First-principles data

LAK on r²SCAN geometries predicts that an O atom (bonded to 1 In, 2 Ga and 1 Zn at 1.90 to 2.32 Å) in a-In–Ga–Zn–O with cation ratio In:Ga:Zn = 1:4:1 (non-defective cell, melt-quench realization 1) (remark: such values missed their lab check; a learned potential made the glass) has a ¹⁷O quadrupole coupling constant (C_Q) of 3.81 MHz. scalar-relativistic r²SCAN gives an isolated neutral Rb–Hf atom pair (spin-polarized (unrestricted), lowest state found) a number of unpaired electrons (nα − nβ) at r = 0.35 Å of 1, a number of unpaired electrons (nα − nβ) at r = 0.4 Å of 1, a number of unpaired electrons (nα − nβ) at r = 0.45 Å of 3, a number of unpaired electrons (nα − nβ) at r = 0.5 Å of 3, a number of unpaired electrons (nα − nβ) at r = 0.6 Å of 1 and a number of unpaired electrons (nα − nβ) at r = 0.7 Å of 1. harmonic transition-state theory on optB88-vdW//rev-vdW-DF2 predicts that the elementary step CH3CH2CH2CH2* + * → CH3CH2CHCH2* + H* on Ir(111) (remark: the same calculation in rev-vdW-DF2 missed its lab check on barriers) has a log10(k1/s⁻¹), forward step, T = 200 °C of 8.2, a log10(k1/s⁻¹), forward step, T = 300 °C of 9.0, a log10(k1/s⁻¹), forward step, T = 400 °C of 9.6 and a log10 kb (s⁻¹ per site, unit coverages) at 300 °C of 6.6. transition-state theory on HSE06-D3(BJ)//r²SCAN+rVV10 predicts that the reaction O-[C3H9Si]* + Hf(NMe2)4 → O-Hf(NMe2)3* + [C3H9Si]NMe2 (Hf(NMe2)4 = tetrakis(dimethylamido)hafnium) at a full inhibitor layer of (dimethylamino)trimethylsilane (bound by SiMe3(NMe2) + H* → SiC3H9* + C2H7N; 3.4 per nm²), less one molecule per cell, on amorphous InGaZnO4 surface with an OH density of 6.9 nm⁻² (lateral cell area 1.16 nm², under 10 Pa of gas) (remark: not checked against measurements; one patch of a glass that a learned potential made; the slab has a lower form; with estimated vibrations) has a log10 of the first-order rate constant for reaction of the adsorbed species, in s⁻¹, at 250 °C of -18.2. optB88-vdW//rev-vdW-DF2 predicts that the cyclo[CH2CH2CH2CHCH](a) → cyclo[CH2CH2CHCHCH](a) + H(a) step on a RuAl(100) slab with Al termination (remark: the same calculation in rev-vdW-DF2 missed its lab check) has an activation energy from the adsorbed reactant of 0.90 eV and an energy of the activated complex relative to the reactant in the gas phase of -0.24 eV. LAK on r²SCAN geometries predicts that a Ga atom (bonded to 5 O; 3.49 Å from the defect) at an O vacancy holding one H (charge -1; as H on metal; the missing O was bonded to 3 Ga; nearest metals Ga at 1.6 Å, Ga at 1.6 Å, Ga at 2.1 Å, Ga at 3.3 Å and Ga at 3.4 Å) in amorphous Ga2O3 (a-Ga2O3) (remark: such values missed their lab check; a learned potential made the glass; metals trap two of the electrons, and in HSE06 such forms are almost never as stable as charge +1) has a NQCC C_Q for Ga-71 of 10.0 MHz. HSE06 (relaxed in HSE06) + transition-state theory with r²SCAN prefactors predicts that an O vacancy holding two H in amorphous In-Ga-Zn oxide (In:Ga:Zn = 1:3:6) (mean value over the sites) (remark: a learned potential made the glass; not checked against measurements; a larger cell would probably lower r2SCAN's barrier at some sites) has a lg of the lowest-barrier 2 metal–H → H2 rate in s⁻¹, 0 charge state, 100 °C of -4.0, a lg of the lowest-barrier 2 metal–H → H2 rate in s⁻¹, 0 charge state, 250 °C of 1.0 and a lg of the lowest-barrier 2 metal–H → H2 rate in s⁻¹, 0 charge state, 400 °C of 3.7. DD-PBE0 predicts that substitutional F at the O site in a-InGaZnO with In:Ga:Zn = 2:3:1 (O site originally coordinated by two Ga (1.94, 2.06 Å) and two In (2.23, 2.37 Å), Fermi level at the CBM, relative to ½F2 and ½O2) (remark: a learned potential made the glass; not checked against measurements; one site in one model) has an energy required to form the defect in charge state +1 of -0.44 eV and an energy required to form the defect in charge state -1 of 0.41 eV. PBEsol on r²SCAN+rVV10 geometries gives a free-standing (011) slab of polar orthorhombic (Pca21) Hf0.5Zr0.5O2 with 6 cation layers (polar axis along c, alternating Hf and Zr planes, 1 OH⁻ adsorbed on the positive surface and 1 H⁺ on the negative surface per 37 Å² cell) (remark: not checked against measurements; sensitive to the arrangement of H) a vacuum-level shift on going from the negatively to the positively polarised face of 0.97 eV. GGA-PBEsol predicts that wurtzite GaN with 8.33% B on the cation sublattice (film orientation (0001), +1% biaxial strain, Ga44B4N48 simulation cell, one quasi-random structure) (remark: the same calculation in r2SCAN+rVV10 missed its lab check) has an electronic dielectric constant in the basal plane of 5.91 and an ε∞,∥ of 6.02. ωB97M-V//ωB97X-D3(BJ) predicts that the gas-phase reaction NH3 + Si(OH)3(Si(OH)3) → SiH(OH)3 + Si(OH)3(NH2) (second reactant: a molecular model of an oxygen vacancy, which is an Si-Si bond; surface modeled: silica) (remark: not checked against measurements; another of the model's groups binds in the highest saddle, which may lie too low; one step's saddle wasn't found in DFT) has an enthalpy change at 298 K from the separated reactants to the singlet activated complex of step 1 of 2 of 74.1 kJ/mol. r²SCAN+rVV10//rev-vdW-DF2 gives the reaction BH2OC(CH3)(CHC(CH3)(O))* → acac* + BH2* on Ru(10-11) (acac: acetylacetonate) (remark: not checked against measurements) a ΔE of reaction with adsorbates at infinite separation of -0.53 eV. RPA@PBEsol//r²SCAN+rVV10 gives SiCl4 at the OH-terminated Si(111) surface, one OH per topmost Si (non-dissociative adsorption, θ = 0.87 nm⁻²) (remark: not checked against measurements; an idealized termination) an adsorption energy, defined as E(adsorbate/surface) − E(surface) − E(free adsorbate) of -0.25 eV. scalar-relativistic MP2 predicts that an isolated neutral B–Mo atom pair (b = 0 trajectory on the lowest electronic state found, as a function of relative translational energy) (remark: not checked against measurements) has a minimum internuclear distance at a collision energy of 1 eV of 1.403 Å, a minimum internuclear distance at a collision energy of 3 eV of 1.338 Å, a minimum internuclear distance at a collision energy of 10 eV of 1.202 Å, a minimum internuclear distance at a collision energy of 30 eV of 1.017 Å, a minimum internuclear distance at a collision energy of 100 eV of 0.790 Å and a minimum internuclear distance at a collision energy of 300 eV of 0.578 Å. r²SCAN + T-matrix and Boltzmann transport predicts that Sb on Ge's site in zinc-blende GeSi in F-43m (ordered model, charge +1, no free-carrier scattering, 1e20 defects/cm³) (remark: this method missed its lab check on dopants that give free carriers; the real, disordered material conducts heat much less well) has a 300 K lattice thermal conductivity with phonon MFPs boundary-limited to 20 nm of 8.93 W/(m K), a 300 K lattice thermal conductivity with phonon MFPs boundary-limited to 100 nm of 20.7 W/(m K) and a 300 K lattice thermal conductivity with phonon MFPs boundary-limited to 1000 nm of 42.3 W/(m K). LAK on r²SCAN geometries predicts that a Zn atom (neighbours O at 1.94, 2.01 and 2.03 Å; H at 1.67 Å; nearest metal In at 2.95 Å; 1.67 Å from the defect) at interstitial H (charge -1; as H on metal; nearest metals Zn at 1.7 Å, In at 2.0 Å, Ga at 2.7 Å, In at 3.2 Å and In at 3.3 Å) in a-In–Ga–Zn–O with cation ratio In:Ga:Zn = 2:1:1 (remark: such values missed their lab check; a learned potential made the glass; usually not the lowest form at this charge; the sign means little, as η is near 1) has a nuclear quadrupole coupling constant C_Q of ⁶⁷Zn of -22.6 MHz and a η (EFG) of 0.92. GGA-PBEsol predicts that B_Si in C54-titanium disilicide (remark: not checked against measurements) has a lowest eigenvalue of the elastic dipole tensor (positive for lattice expansion) of -7.5 eV, an intermediate principal elastic dipole component (sign convention: positive = expansive) of -5.0 eV and a largest eigenvalue of the defect force-dipole tensor (positive when the defect expands the lattice) of -4.6 eV. r²SCAN + harmonic transition-state theory predicts that a Ge dangling bond (backed by three Ge) near the interface of GeO2 on Ge(001) (1.5 Å into the Ge from interface 2, total charge 0, reaction: Ge-H → bare Ge + H in a nearby bond) (remark: one path at one site in one model; may include a change elsewhere in the stack; more than one step, with one saddle converged; the products have a lower arrangement; only H's modes are counted, with one too many at the saddle; no tunnelling; not checked against measurements) has a hydrogen/deuterium rate ratio of the back reaction at 125 °C of 0.9 and a hydrogen/deuterium rate ratio of the back reaction at 400 °C of 0.9. rev-vdW-DF2 gives MoH(NH2)Cp2 adsorbed on Mo/N-terminated β-Mo2N(001) (remark: some starts fell apart, so it may be short-lived) a shortest bond from adsorbate Mo to surface Mo of 2.87 Å, a closest C(ads)–Mo(surf) contact of 2.32 Å, a closest H(ads)–Mo(surf) contact of 1.86 Å, a closest N(ads)–Mo(surf) contact of 2.12 Å, a max. Mo-C bond length (adsorbate) of 2.60 Å and a maximum C-C bond length within the adsorbate of 1.51 Å. r²SCAN-D4//ωB97X-D3(BJ) gives the gas-phase dissociative ionization e⁻ + Ni(CO)3(N2) → Ni(CO)3⁺ + N2 + 2 e⁻ (remark: not checked against measurements; the double hybrid and the other functionals disagree) a thermochemical threshold at 0 K of 9.13 eV. RPBE predicts that interstitial C at the coincidence interface of NiAl(110) with Ta-terminated WC-type TaN(0001) (one solute atom per 1.51 nm², matched at 13:20 surface cells, rotated by 16.1°, TaN strained by 1.5% and -0.6%) (remark: the same calculation in r2SCAN missed its lab check; an idealized interface, with no sites tried inside the TaN; a lower, rearranged form isn't counted; the conductor would break within itself first) has a Rice-Wang change in work of separation per solute atom, solute on the TaN fracture surface (negative if embrittling) of -0.52 eV. PBE0-D3(BJ) on r²SCAN+rVV10 geometries gives one Kr atom in amorphous SiCN:H dielectric whose H atomic fraction is 21% (represented by Si46N32C26H28) (at the minimum-energy site of one simulation cell, centre 1.69 Å from the closest atom of the guest-free glass, closest contact Kr···H = 2.55 Å) (remark: not checked against measurements; the glass is a bond-switching model; bonds of the glass change; counted from a lower form of the glass) an E_sol (vs. free gas, < 0 if bound) of -0.30 eV. B3LYP-D4/C-PCM with no outer waters gives the [Co(C3H4N2)(H2O)5]³⁺ complex in water (octahedral, singlet, ligand bound by 1 ring N, protonated at ring N; ligand, in any protonation state: pyrazole) a largest harmonic vibrational wave number ν̃ of 3763 1/cm. optB88-vdW//r²SCAN+rVV10 predicts that H2O adsorbed on a full inhibitor layer of benzenethiol (bound by PhSH + NH2* → C6H5S* + NH3; 3.4 per nm²) on amorphous Si3N4 with surface densities of 4.3 NH2 and 4.3 NH per nm² (simulation cell cross-section 1.16 nm²) (remark: r2SCAN+rVV10 missed its lab check on layers' densities and losses; one patch of a glass that a learned potential made; the slab has a lower form) has an adsorption energy for molecular (undissociated) adsorption, negative if favorable of -0.32 eV. RPBE predicts that H in an interstitial site of the Σ3 (111)[1-10] symmetrical tilt boundary in CsCl-structured IrAl (solute coverage of one atom per 0.62 nm²) (remark: not checked against measurements) has a segregation energy for the energetically preferred site, interstitial solute in bulk IrAl as reference (negative = stable segregation) of -1.42 eV. r²SCAN + transition-state theory gives interstitial H in amorphous In-Ga-Zn oxide (In:Ga:Zn = 2:1:3) (162-atom sample no. 5) (remark: a learned potential made the glass; the activation energy is too high, to judge by measurements) a diffusion activation energy of the defect (charge state +1, 100–400 °C) of 1.44 eV and a log10 of the diffusion pre-exponential factor D0 in cm²/s, charge state +1, 100 to 400 °C of -1.4. r²SCAN ΔSCF on HSE06 geometries predicts that a Si atom (bonded to 1 H at 1.48 Å and 3 C at 1.86 to 1.88 Å; bonded to the added H; 0.9 Å into the 4H-SiC from the interface at the Si face (0001) of 4H-SiC) at interstitial H (charge 0; spin moment 1 μB; 0.6 Å into the amorphous SiO2 from the interface at the Si face (0001) of 4H-SiC) in a stack of SiO2 on the polar planes of SiC (4H polytype) (remark: atoms' shifts narrowly missed their lab check; one small model of the interface; the mean of any spin-split line; the frozen core made Si's shifts 12% too large in test molecules) has a ΔBE (Si 2p, same atom, with defect minus without) of -0.22 eV. RPBE gives atomic O adsorbed on bare TiC(100) (coverage 0.82 per nm²) a shortest bond length between an O atom of the adsorbate and an Ti atom of the surface of 2.15 Å. r²SCAN+rVV10//rev-vdW-DF2 predicts that the reaction MoCl5(g) + 5/3 NH3(g) → Mo(s) + 5/6 N2(g) + 5 HCl(g) (remark: this method missed its lab check, putting depositions too far uphill) has a reaction energy (electronic) of 2.43 eV, a Gibbs free energy of reaction at 200 °C and 1 bar partial pressure of each gas of 0.01 eV, a Gibbs free energy of reaction at 300 °C and 1 bar partial pressure of each gas of -0.40 eV and a Gibbs free energy of reaction at 400 °C and 1 bar partial pressure of each gas of -0.80 eV. r²SCAN+rVV10 predicts that a P4mm PbZr0.5Ti0.5O3(001) ferroelectric capacitor with NbO2-terminated SrNbO3(001) top and bottom electrodes in short circuit (17 cation planes thick, ending in PbO, ordered alloy, cubic perovskite SrNbO3 strained to fit the film, abrupt single-domain model, planes counted from the interface that the polarization points away from) (remark: not checked against measurements) has a DOS(EF) of cation plane 7 of 0.0052 per eV per cation, a DOS(EF) of cation plane 8 of 0.14 per eV per cation, a DOS(EF) of cation plane 9 of 0.011 per eV per cation, a DOS(EF) of cation plane 10 of 0.23 per eV per cation, a DOS(EF) of cation plane 11 of 0.028 per eV per cation and a DOS(EF) of cation plane 12 of 0.41 per eV per cation. RPBE+D4 gives Co at the coincidence interface of Ru(0001) with two sheets of graphene (one solute atom per 0.82 nm², matched at 13:16 surface cells, rotated by 13.9°, graphene strained by -1% and -1%) (remark: the same calculation in r2SCAN missed its lab check; an idealized interface, with no sites tried inside the graphene) a change in Griffith work of interfacial separation per solute atom (Rice-Wang, negative if embrittling), solute on the ruthenium fracture surface of 0.08 eV. r²SCAN+rVV10 predicts that wurtzite-structure GaN containing 12.5 at.% beryllium and 12.5 at.% tin relative to total cations (fully relaxed Ga36Be6Sn6N48 supercell, one special quasi-random structure) has a mean Z*⊥(N), perpendicular to c of -2.62 e and a mean transverse (Born) effective charge Z*T of N for displacement and polarization along c of -2.77 e.